amorphous 43.4SnO2-20.5Al2O3-30.1ZnO-6SiO2 (mol%) / DFT-r2SCAN (remark: a learned potential made the glass) / static dielectric constant 11.9
a-Si0.86Zr0.14O0.348N1.101 / r2SCAN with HSE06's shift (remark: a learned potential made the glass) / theoretical Tauc gap 3.56 eV / refractive index at 633 nm 2.049
a-Ge30Te70 / r2SCAN with HSE06's shift (remark: a learned potential made the glass) / refractive index at 1550 nm 4.434
a-HfO0.959N0.694 / r2SCAN+rVV10 (remark: a learned potential made the glass) / density 10.04 g/cm³ / Young's modulus 161 GPa / mean coordination of the cations 5.99 / mean bond length 2.131 Å / formation energy -2.85 eV/atom
a-Ge29Sn14Se57 / r2SCAN with HSE06's shift (remark: a learned potential made the glass) / refractive index at 1550 nm 3.060
amorphous Ge47S48Te5 / r2SCAN+rVV10 (remark: a learned potential made the glass) / density 3.771 g/cm³ / Young's modulus 32.6 GPa / mean coordination 2.92 / mean bond length 2.379 Å / formation energy -0.168 eV/atom
amorphous Al63Y29P8 oxide / DFT-r2SCAN (remark: a learned potential made the glass) / static dielectric constant 10.0
amorphous 56SiO2-44CaO (mol%) / r2SCAN+rVV10 (remark: a learned potential made the glass) / density 2.676 g/cm³ / Young's modulus 63.2 GPa / mean coordination of the cations 4.88 / mean bond length 2.030 Å / formation energy -3.16 eV/atom
a-Sb21As15Se64 / r2SCAN+rVV10 (remark: a learned potential made the glass) / density 4.881 g/cm³ / Young's modulus 17.6 GPa / mean bond length 2.548 Å / formation energy -0.103 eV/atom
amorphous Ta79Si13Hf8 oxide / r2SCAN+rVV10 (remark: a learned potential made the glass) / density 6.742 g/cm³ / Young's modulus 85.4 GPa / mean coordination of the cations 5.36 / mean bond length 1.923 Å / formation energy -3.05 eV/atom
a-La0.64Si0.2Hf0.16O0.672N0.672 / r2SCAN+rVV10 (remark: a learned potential made the glass) / density 6.343 g/cm³ / Young's modulus 94.2 GPa / mean coordination of the cations 5.61 / mean bond length 2.348 Å / formation energy -2.53 eV/atom
Co47Fe33B20 amorphous alloy / DFT-r2SCAN (remark: a learned potential made the glass) / density 7.926 g/cm³ / mean coordination 12.3 / mean bond length 2.432 Å / formation energy 0.00474 eV/atom
amorphous 62.1HfO2-21.4Y2O3-16.6La2O3 (mol%) / r2SCAN with HSE06's shift (remark: a learned potential made the glass) / theoretical Tauc gap 5.40 eV / refractive index at 633 nm 2.064
amorphous 61.3SiO2-15.6B2O3-23.1TiO2 (mol%) / r2SCAN with HSE06's shift (remark: a learned potential made the glass) / theoretical Tauc gap 5.10 eV / refractive index at 633 nm 1.615
amorphous Ge37Te63 / DFT-HSE06 (remark: a learned potential made the glass) / theoretical gap without tail states 1.20 eV
a-Si0.75La0.19B0.06O0.495N0.92 / DFT-r2SCAN (remark: a learned potential made the glass) / static dielectric constant 10.7
amorphous Hf37La31Ta25Si7 oxide / DFT-r2SCAN (remark: a learned potential made the glass) / static dielectric constant 18.6
a-Al0.49Si0.28Hf0.23O0.823N0.621 / r2SCAN with HSE06's shift (remark: a learned potential made the glass) / theoretical Tauc gap 4.41 eV / refractive index at 633 nm 1.987
amorphous 60.1HfO2-26.6Al2O3-13.3La2O3 (mol%) / r2SCAN+rVV10 (remark: a learned potential made the glass) / density 6.806 g/cm³ / Young's modulus 138 GPa / mean coordination of the cations 5.79 / mean bond length 2.115 Å / formation energy -3.57 eV/atom
amorphous 28.2Ga2O3-38.5SiO2-33.3ZnO (mol%) / DFT-r2SCAN (remark: a learned potential made the glass) / static dielectric constant 8.19
a-As36Ga28S36 / r2SCAN+rVV10 (remark: a learned potential made the glass) / density 4.064 g/cm³ / Young's modulus 42.5 GPa / mean coordination 3.19 / mean bond length 2.383 Å / formation energy -0.365 eV/atom
amorphous 46.2SnO2-18.3In2O3-35.5SiO2 (mol%) / DFT-r2SCAN (remark: a learned potential made the glass) / static dielectric constant 11.0
a-Ge40As10Te43S7 / r2SCAN+rVV10 (remark: a learned potential made the glass) / density 5.168 g/cm³ / Young's modulus 27.1 GPa / mean coordination 2.92 / mean bond length 2.593 Å / formation energy 0.0297 eV/atom
amorphous Si66P28Al6 oxide / DFT-r2SCAN (remark: a learned potential made the glass) / static dielectric constant 4.04